DFT results

We ran HSE06 on Cd2Sc3InO8 [R-3m] (-2.4% biaxial strain in the (0001) plane) and found that its computed electronic band gap is 4.07 eV.